{"compound": "bare Cu(111) surface", "system": "Al atom (bonded to 4 Cl) of intact adsorbed Al2Cl6, surface concentration Γ = 1.14 nm⁻²", "method": "r2SCAN+rVV10", "remark": "partly dissociated, with a bond stretched by over 18%; at best metastable, as a reacted form is lower", "length of the shortest aluminum–chlorine bond [Å]": 2.08, "distance from Al to its farthest bonded Cl neighbor [Å]": 2.24, "vertical offset Δz from the highest non-H atom of the pre-adsorption surface [Å]": 3.6}
{"compound": "hydroxylated w-ZnO(0001) with a bridging OH coverage of 5.6 nm⁻²", "system": "Al atom (in AlCl2; bonded to 2 Cl, and to 2 O of the surface) of reacted AlCl3 (split into AlCl2 (on O and Zn) and Cl (on Zn)), surface concentration Γ = 0.92 nm⁻²", "method": "r2SCAN+rVV10", "remark": "the slab has an unscreened polarization field; other products may be lower", "length of the shortest aluminum–chlorine bond [Å]": 2.10, "distance from Al to its farthest bonded Cl neighbor [Å]": 2.22, "bond length between adsorbate Al and surface O [Å]": 1.75, "vertical offset Δz from the highest non-H atom of the pre-adsorption surface [Å]": 1.4}